tetragonal Cu4GeSn3Sr2 (#115) by r²SCAN => mean Bader basin volume (Sr) 19.1 Å³, mean Bader basin volume (Cu) 17.9 Å³, mean Bader basin volume (Sn) 26.6 Å³, mean Bader basin volume (Ge) 23.1 Å³